Simulation summary

Within r2SCAN, Al₃Ga₅N₅P₃ (P3m1) is found to have a unit-cell parameter a of 3.400 Å and a lattice parameter c of 22.57 Å.
Within r2SCAN, VSn (I4/mmm) is found to have a unit-cell parameter a of 3.196 Å, a lattice parameter c of 14.92 Å, a theoretical density of 7.396 g/cm³, an average distance from each atom to its closest neighbor of 2.688 Å and a shortest interatomic distance d_min of 2.538 Å.
Within r2SCAN, Nb₅C₂ (C2/c) is found to have a unit-cell parameter a of 13.88 Å, a lattice constant b of 5.477 Å, a lattice parameter c of 5.718 Å, a theoretical density of 7.830 g/cm³, an average distance from each atom to its closest neighbor of 2.175 Å and an interaxial angle β in the conventional cell of 107.6 degrees.
Within r2SCAN+D3(BJ), Hf2NbSe3Te3 (P1) is found to have a unit-cell parameter a of 3.755 Å, a lattice constant b of 7.585 Å, a lattice parameter c of 9.302 Å, a theoretical density of 7.322 g/cm³, an average distance from each atom to its closest neighbor of 2.697 Å and a mean nearest-neighbour (NN) distance of niobium for a coordination number of 6 of 2.722 Å.
Within r2SCAN, Al_Pb in rutile PbO₂ (1 in 8) is found to have a unit-cell parameter a of 4.927 Å, a lattice parameter c of 3.344 Å, an average distance from the dopant site to its 6 nearest neighbors of 1.957 Å and a volume change per atom of -4.613 %.
Within r2SCAN, BiCu₄Au₈ (C2/m) is found to have a unit-cell parameter a of 10.50 Å, a lattice constant b of 9.127 Å and a lattice parameter c of 5.254 Å.
AlGaIn₂As₄ (I4̄2m) was studied in r2SCAN, where its unit-cell parameter a equals 5.873 Å and its lattice parameter c equals 11.82 Å.
Ge_Mg in wurtzite-stannite Cu₂MgSiS₄ (1 in 4) was studied in HSE06, where its unit-cell parameter a equals 7.761 Å, its lattice constant b equals 6.404 Å, its lattice parameter c equals 6.162 Å, its average distance from the dopant site to its 4 nearest neighbors equals 2.584 Å and its volume change per atom equals 0.884 %.